Computed values

Sr2ZnIn3 (space group Cm, monoclinic) by TPSS (remark: doubtful: it includes the strain energy of another functional's geometry) => E_form -0.40 eV per atom
Fe2CoPt6Ni3 (space group C2/m, monoclinic) by optB88-vdW (remark: doubtful: it includes the strain energy of another functional's geometry) => E_form -0.15 eV per atom
MgBeGe2As4 (space group I-4, tetragonal) by LDA (remark: doubtful: it includes the strain energy of another functional's geometry) => E_form -0.16 eV per atom
Ge4C (space group C2/m, monoclinic) by HSE06 (remark: doubtful: it includes the strain energy of another functional's geometry) => E_form 0.40 eV per atom
Tl2PdHgCl6 (space group C2/m) by PBEsol => E_form -0.78 eV per atom
In3GaNAs3 (space group Amm2, orthorhombic) by PET-OMat-S (machine-learned potential) => E_form 0.02 eV per atom
InSiTe3 (space group P-31m, trigonal) by HSE06+D3(BJ) => E_form -0.28 eV per atom
Cs2MnF5 (space group P4/mmm) by r2SCAN+rVV10 => E_form -3.09 eV per atom
Zr3HfTi2Ge2Si (space group Amm2) by HSE06 => E_form -0.85 eV per atom
Ag2CdSiS3Te (space group Cm, monoclinic) by r2SCAN => E_form -0.47 eV per atom
FeNiO3 (space group R-3, rhombohedral) by HSE06 => E_form -1.30 eV per atom
BaMgAg (space group P4/nmm, tetragonal) by r2SCAN => E_form -0.19 eV per atom